{"formula": "CdMnInBr5", "sg": "C2/c", "xc": "r²SCAN+U+rVV10", "total magnetic moment per atom [μ_B/atom]": 0.0}
{"formula": "NaCuF3", "sg": "P2_1/c", "xc": "r2SCAN meta-GGA", "total magnetic moment per atom [μ_B/atom]": 0.0}